Simulation summary

Formula & Symmetry & Case & Method & Remark & Result \\
\hline
Sc2Al3GaN6 & Cm & - & DFT-PBEsol & - & density 4.706 g/cm³; mean distance to the nearest neighbour 2.067 Å; lattice constant a 15.51 Å; lattice constant b 3.000 Å; lattice constant c 5.221 Å; β of the conventional cell 109.4 ° \\
Sc2Sb2S3Te3 & Cm & sheet, 2 layers & rev-vdW-DF2 & doubtful & electron affinity 4.52 eV \\